With MACE-MPA-0 (machine-learned potential), we obtain for La3AgO6 (P2/m) a lowest zone-center optical phonon frequency (negative if imaginary) of 29.32 cm⁻¹.